r²SCAN gives BiAlS3 (P2_1/m) (remark: doubtful) an electron effective mass of 0.70 electron masses.

PBEsol predicts that chalcopyrite silver aluminium selenide has a formation energy of -0.57 eV per atom.

SG4 gives Y2Ni2GeSi (P-6m2) a density of states within about 0.2 eV of the Fermi level of 0.803 states/eV per atom.

SevenNet-l3i5 (machine-learned potential) gives Au2In2PbSb (R3m) a lowest optical phonon at the zone centre (negative if imaginary) of 21.88 cm⁻¹.

PBEsol predicts that Sc3Ni2Zn (P4/mmm) ((100) plane strained biaxially by +2.4%, remaining dimensions unchanged) has a density of states within about 0.2 eV of the Fermi level of 0.709 states/eV per atom, an energy relative to the unstrained cell of 13.05 meV/atom and a mean in-plane stress, positive in tension of 5.070 GPa.

HSE06 predicts that BaLa2O2 (I4/mmm) has an elastic constant C33 of 44.93 GPa, an elastic constant C44 of 2.32 GPa and a Poisson's ratio (Hill average) of 0.325.

r²SCAN gives magnesium germanium nitride (R-3m) a shear modulus (Hill average) of 164.9 GPa, a Young's modulus (Hill average) of 392.7 GPa, a highest zone-centre vibration of the computed cell of 700.0 cm⁻¹, a Poisson's ratio (Hill average) of 0.191, a longitudinal speed of sound in a polycrystal of 8.843 km/s and a transverse speed of sound in a polycrystal of 5.466 km/s.

r²SCAN gives Sb2GaN2As (P3m1) (cell parameters taken from In2GaN2As) a mean distance to the nearest neighbour of 2.148 Å and a mean distance from the Sb site to its first shell of neighbours of 2.193 Å.